DFT results

- Cs2NaCdF6 (Fm-3m, No. 225), +3.6% isotropic strain within the (001) plane: AM05 density of states N(E) averaged over approximately EF ± 0.2 eV 0.956 states/eV per atom, elastic strain energy 9.289 meV per atom, average in-plane stress (tensile positive) 2.136 GPa
- Ir2ZnGe (P4/mmm, No. 123): rev-vdW-DF2 density of states N(E) averaged over approximately EF ± 0.2 eV 0.398 states/eV per atom
- Zn2Cu3Ge (R-3m): DFT-PBEsol density of states N(E) averaged over approximately EF ± 0.2 eV 0.271 states/eV per atom, orientationally averaged unscreened plasma frequency 6.369 eV, in-plane Drude plasma frequency 6.296 eV, ħω_p,c 6.511 eV, (ρλ)_avg over directions 11.38 10⁻¹⁶ Ω m², in-plane ρλ product 11.75 10⁻¹⁶ Ω m²
- SrTiN2 (R-3m): WC density of states N(E) averaged over approximately EF ± 0.2 eV 0.059 states/eV per atom
- LiTlMoF6 (P312, No. 149): DFT-PBEsol density of states N(E) averaged over approximately EF ± 0.2 eV 0.801 states/eV per atom, spin polarisation in the vicinity of the Fermi level 100 %, Hill-averaged shear modulus GH 7.87 GPa, Young's modulus (Voigt–Reuss–Hill average) 21.57 GPa, single-crystal elastic constant C11 39.60 GPa, single-crystal elastic constant C12 27.20 GPa
- Mg2ScZrAu2In2 (P-4m2, No. 115): DFT-PBEsol density of states N(E) averaged over approximately EF ± 0.2 eV 0.353 states/eV per atom, Hill-averaged shear modulus GH 30.76 GPa, Young's modulus (Voigt–Reuss–Hill average) 83.01 GPa, single-crystal elastic constant C11 149.4 GPa, single-crystal elastic constant C12 48.43 GPa, single-crystal elastic constant C13 77.44 GPa
- La2Ni3Ge (P-6m2, No. 187), (0001) plane strained biaxially by +1%, remaining dimensions unchanged: DFT (r2SCAN) density of states N(E) averaged over approximately EF ± 0.2 eV 0.662 states/eV per atom, elastic strain energy 2.988 meV per atom, average in-plane stress (tensile positive) 2.280 GPa
- MoWGe4 (Cmmm, No. 65), at 6 GPa: SCAN+rVV10 density of states N(E) averaged over approximately EF ± 0.2 eV 0.148 states/eV per atom
- Lu2N (P-3m1), on the lattice of Y2N: r2SCAN+rVV10 density of states N(E) averaged over approximately EF ± 0.2 eV 0.908 states/eV per atom, ⟨vF⟩ 2.943 10⁵ m/s
- Cu3Ag3Al2 (P-62m), on the lattice of Au3Ag3Al2: DFT-PBEsol density of states N(E) averaged over approximately EF ± 0.2 eV 0.270 states/eV per atom
- Hf2TaSe4Te2 (C2/m, No. 12): rVV10 (remark: doubtful) density of states N(E) averaged over approximately EF ± 0.2 eV 0.407 states/eV per atom
- Ti3Mo (Immm, No. 71): AM05 density of states N(E) averaged over approximately EF ± 0.2 eV 1.367 states/eV per atom, ⟨vF⟩ 2.738 10⁵ m/s